HSE06 + spin-orbit coupling predicts that conduction-band electrons in alpha-B has a maximum power factor divided by relaxation time at 300 K of 33 ×10¹⁰ W/(m K² s), a maximum power factor divided by relaxation time at 600 K of 78 ×10¹⁰ W/(m K² s) and a maximum power factor divided by relaxation time at 900 K of 120 ×10¹⁰ W/(m K² s).

r2SCAN + spin-orbit coupling predicts that conduction-band electrons in tetragonal ordered Hg0.4Cd0.4Zn0.2Se (I-4m2) (remark: The undoped crystal's own electrons and holes change the coefficient by 10 μV/K or more up to 10¹⁸ per cm³ at 600 K and up to 10¹⁸ at 900 K, and the second set's often at heavier doping and lower temperature too. Those values hang on the gap, and on giving electrons and holes the same relaxation time. r2SCAN usually makes a gap too narrow. HSE06 gives these bands a gap of 0.68 eV) has a Seebeck coefficient α for a doping density of 1e+18/cm³ at 900 K of -144 μV/K and a Seebeck coefficient α for a doping density of 1e+19/cm³ at 900 K of -125 μV/K.

HSE06 + spin-orbit coupling gives holes in CsMnO4 (Pnma) (remark: The holes are so heavy that they may hop rather than move in bands, which the calculation assumes) a Seebeck coefficient α for a doping density of 1e+18/cm³ at 600 K of 875 μV/K, a Seebeck coefficient α for a doping density of 1e+19/cm³ at 600 K of 676 μV/K, a Seebeck coefficient α for a doping density of 1e+20/cm³ at 600 K of 478 μV/K and a Seebeck coefficient α for a doping density of 1e+21/cm³ at 600 K of 280 μV/K.

HSE06 + spin-orbit coupling gives p-type conduction in claudetite II (As2O3) (P2_1/c) a Seebeck coefficient α for a doping density of 1e+18/cm³ at 900 K of 693 μV/K, a Seebeck coefficient α for a doping density of 1e+19/cm³ at 900 K of 495 μV/K, a Seebeck coefficient α for a doping density of 1e+20/cm³ at 900 K of 300 μV/K and a Seebeck coefficient α for a doping density of 1e+21/cm³ at 900 K of 121 μV/K.

r²SCAN gives La5InSe8 (I-4) (remark: signs depend on the cell's orientation) a second-order NLO tensor element d14 of 16.6 pm/V and a second-order NLO tensor element d31 of 6.27 pm/V.

r²SCAN gives tetragonal Bi2ClDyO4 (P4/mmm) a maximum polar LO phonon wavenumber of 551 cm⁻¹.

r²SCAN predicts that O3-NaO2Sc has a formation energy of -3.1 eV/atom.

r2SCAN+rVV10 predicts that monoclinic ordered RhTeI0.5Br0.5 (Cm) has a frequency of the highest phonon mode of 237 cm⁻¹, a highest Γ-point LO phonon wavenumber of 235 cm⁻¹, an average phonon wavenumber of 138 cm⁻¹, a ΘD from the first moment of the phonon DOS of 265 K, a maximum phonon gap of 36 cm⁻¹ and an energy of zero-point lattice vibrations of 25.7 meV/atom.